First-principles data

According to rev-vdW-DF2, BHI* → BH* + I* on Mo(110) (remark: this method missed its lab check; no saddle, as the path falls straight to the products) has a barrier along the proposed path, relative to the adsorbed reactant of 0.00 eV.